First-principles data

one-shot HSE06 on r2SCAN+rVV10 orbitals and geometries gives an isolated slab with 6 metal-atom layers built from bulk P21/c Hf<sub>0.5</sub>Zr<sub>0.5</sub>O<sub>2</sub> in the (001) orientation (Hf and Zr in alternate planes, bare) (remark: not checked against measurements; the k-mesh can miss a band edge) an electron affinity (from the bulk band edge, face with the higher vacuum level) of 2.95 eV and an electron affinity (from the bulk band edge, face with the lower vacuum level) of 2.85 eV. one-shot HSE06 on r2SCAN+rVV10 orbitals and geometries gives a free-standing (0001) film of 6 cation layers cut from wurtzite (P63mc) ZnO (2×2 cell, with 2 × (NH2⁻ added on the positive face and H⁺ added on the negative face) per 36 Å² cell) (remark: not checked against measurements; sensitive to the arrangement of H; the k-mesh can miss a band edge) an electron affinity (from the bulk band edge, polarization's positive face) of 3.13 eV and an electron affinity (from the bulk band edge, polarization's negative face) of 3.33 eV.